[DFT-r2SCAN] orthorhombic RhVO4 (rhodium vanadate) (space group Cmmm, No. 65): magnetisation = 0.039 T, spin polarisation at Fermi level = 55 %
[r2SCAN+rVV10] Pb2CdBr6 (space group P-3): electron density of states mass = 1.2 m_e, effective density of conduction states at 300 K = 3.3e+19 per cm³, distance to the next conduction band = 0.33 eV, hole mass = 2.1 m_e, hole density of states mass = 4.4 m_e, effective density of valence states at 300 K = 2.4e+20 per cm³
[DFT-r2SCAN] monoclinic Al3Ag8La3 (space group C2/m, No. 12): mean Bader charge (La) = 1.51 e, mean Bader charge (Ag) = -0.86 e, mean Bader charge (Al) = 0.77 e
[DFT-r2SCAN] rhombohedral Yb2C3N6 (space group R-3c, No. 167): volume = 15.4 Å³/atom